Simulation summary

Q: What does PBEsol give for Pb on Si's site in zinc-blende GeSi (F-43m) (ordered model, neutral)?
A: The distance from Pb to Ge (the 4 nearest Ge) is 2.62 Å and the stretching force constant between Pb and Ge (the 4 nearest Ge) is 7.3 eV/Å².